First-principles data

[r2SCAN] ferroelectric perovskite TiCdO3 in Pna21: modulus of elasticity in shear = 81 GPa, elastic modulus = 209 GPa [measured: TiCdO3 (perovskite, Pnma): shear modulus 98 GPa (isotropic aggregate value)]
[r2SCAN+U] CaFeO5As in P212121: modulus of elasticity in shear = 47 GPa, elastic modulus = 119 GPa
[r2SCAN+U] GdNi7O12 in Im-3: modulus of elasticity in shear = 71 GPa, elastic modulus = 191 GPa
[r2SCAN] K3CrO8 in I-42m: modulus of elasticity in shear = 21 GPa, elastic modulus = 53 GPa
[r2SCAN] Ni12SiAs3 in P4/mmm: modulus of elasticity in shear = 75 GPa, elastic modulus = 202 GPa
[r2SCAN] AlCdCuS3 in C2221: modulus of elasticity in shear = 27 GPa, elastic modulus = 74 GPa
[r2SCAN] Al3Os2 in I4/mmm: modulus of elasticity in shear = 131 GPa, elastic modulus = 328 GPa
[r2SCAN] Mn3Mg2O7 in P-1: modulus of elasticity in shear = 60 GPa, elastic modulus = 158 GPa
[r2SCAN+rVV10] Pd8HfO40Se15 in P1: modulus of elasticity in shear = 21 GPa, elastic modulus = 53 GPa
[r2SCAN] Pt2LaB in P6222: modulus of elasticity in shear = 35 GPa, elastic modulus = 98 GPa
[r2SCAN] L10 PtZn in P4/mmm: modulus of elasticity in shear = 72 GPa, elastic modulus = 193 GPa
[r2SCAN] LaCrO3 in Pnma: modulus of elasticity in shear = 98 GPa, elastic modulus = 250 GPa